Simulation summary

When Ga2LiNaTe4 (space group I-4, No. 82) is calculated with DFT-LDA (remark: doubtful: the cell and its end members may not have kept one structure), the energy of mixing from LiGaTe2 and NaGaTe2 in the I-42d structure is 16.19 meV/atom.